DFT results

- Dy2CdGe2 (space group P4/mbm): r²SCAN plasma frequency 2.94 eV, RMS Fermi velocity 5.08 ×10⁵ m/s, electrical resistivity times electron MFP 30.6 ×10⁻¹⁶ Ω m², minimum plasma energy ħω_p 2.62 eV, maximum plasma frequency 3.48 eV, ρλ product along the best axis 20.2 ×10⁻¹⁶ Ω m²
- CuCoLa2Ge4 (space group Amm2, No. 38): r²SCAN plasma frequency 2.42 eV, RMS Fermi velocity 3.22 ×10⁵ m/s, electrical resistivity times electron MFP 29.6 ×10⁻¹⁶ Ω m², minimum plasma energy ħω_p 1.78 eV, maximum plasma frequency 2.90 eV, ρλ product along the best axis 22.8 ×10⁻¹⁶ Ω m²